{"formula": "Y2Si3", "sg": "Fdd2", "case": "lattice parameters set to Sc2Si3 values", "xc": "PBEsol", "electron-phonon coupling strength λ": 0.207, "electron mean free path λ (300 K) [nm]": 10.50}
{"formula": "ZrWTiN2", "sg": "Cc", "xc": "PBEsol", "remark": "doubtful", "electron-phonon coupling strength λ": 0.277, "electron mean free path λ (300 K) [nm]": 5.200}